PBEsol on HSE06 geometries gives the complex formed by a vacancy on the oxygen sublattice and a vacancy on the oxygen sublattice in monoclinic gallium sesquioxide (charge +1, spin 1/2, on the O site with 3 Ga at a mean 1.91 Å and the O site with 3 Ga at a mean 1.87 Å, about C1 symmetry, nucleus: Ga with 2 O at 1.90 to 1.92 Å and 1 Ga at 2.56 Å, with the most spin) (remark: this charge is never the stable one) a spin density integrated over the atom's Voronoi cell of 0.269 electrons.
HSE06 ΔSCF on r2SCAN+rVV10 geometries predicts that an O atom (in C5H5F3O2; bonded to C, and to Si of the surface; accepting an H bond from O) of reacted trifluoroacetylacetone (enol) (turned into C6H8F3O2 (with CH3 from the slab, on Si)) on α-cristobalite SiO2(101) with OSiMe3 and OH coverages of 2.4 and 2.4 nm⁻² (areal coverage of 0.61 per square nanometer) (remark: not checked against measurements; one of several forms of this termination; other products may be lower) has a core-level O 1s binding-energy shift (relative to O bonded to C in gaseous Htfac) of -1.00 eV.
HSE06-D3(BJ)//r2SCAN+rVV10 predicts that the reaction Sn(NMe2)4 → Sn(NMe2)3* + NMe2* (dissociative adsorption) on bare (10-10)-oriented wurtzite ZnO substrate (surface cell area 1.34 nm²) (remark: r2SCAN+rVV10 missed its lab check on barriers; a lower path may exist; crowded by its periodic images; the saddle may be that of another motion) has an activation energy from the adsorbed state of 1.64 eV and a transition state energy with respect to the isolated reactants of -1.87 eV.
DD-r2SCAN gives C on B's site in h-BN (space group P63/mmc) (net spin 0 μB at charge +1 and 1 μB at charge 0) (remark: such values missed their lab check) an emission FWHM at 0 K for electron capture in charge state +1 of 0.48 eV and a free-to-bound emission linewidth at 0 K (hole capture in charge state 0) of 0.75 eV.